Calculated properties

| formula | space group | system | theory | mean isomer shift against CaSnO3 or SnO2 [mm/s] |
|---|---|---|---|---|
| La2 Pd4 Sn3 | Cmce | 119Sn Mössbauer resonance | r2SCAN | 1.78 |
| Co3 Sn5 Y2 | Cmc2₁ | 119Sn Mössbauer resonance | r2SCAN | 1.82 |
| In1 Mg1 Se5 Sn2 | Cmc2₁ | 119Sn Mössbauer resonance | r2SCAN+rVV10 | 3.11 |
| Ca1 Mg4 Sn3 | P4/mmm | 119Sn Mössbauer resonance | r2SCAN | 1.79 |
| Ba3 Fe2 Sn7 | Cmmm | 119Sn Mössbauer resonance | r2SCAN | 2.26 |
| In2 Ir5 Sn5 | I4mm | 119Sn Mössbauer resonance | r2SCAN | 1.68 |
| Ni3 Sn4 | C2/m | 119Sn Mössbauer resonance | r2SCAN | 1.92 |
| Li4 O16 Sn3 V5 | P1 | 119Sn Mössbauer resonance | r2SCAN | 0.31 |
| Sr2Pd4AlSn3 | P-4m2 | 119Sn Mössbauer spectrum | r2SCAN | 1.80 |
| MnPd15Sn4 | P4/mmm | 119Sn Mössbauer spectrum | r2SCAN | 1.69 |
| La2 Pd1 Rh3 Sn4 | P4̄m2 | 119Sn Mössbauer resonance | r2SCAN | 1.68 |
| Cu5 Mn1 Sn2 | P4/mmm | 119Sn Mössbauer resonance | r2SCAN | 1.50 |